{"formula": "Mg3La4Co2", "sg": "P2/m", "case": "(110) surface, 9.9 Å film", "xc": "HSE06", "density of states within about 0.2 eV of the Fermi level [states/eV per atom]": 0.669}
{"formula": "triclinic LaRhZn11", "sg": "P-1, triclinic", "case": "neutral hydrogen interstitial defect (H(i)), 26-atom host supercell", "xc": "HSEsol", "density of states within about 0.4 eV of the Fermi level [states/eV per atom]": 0.271}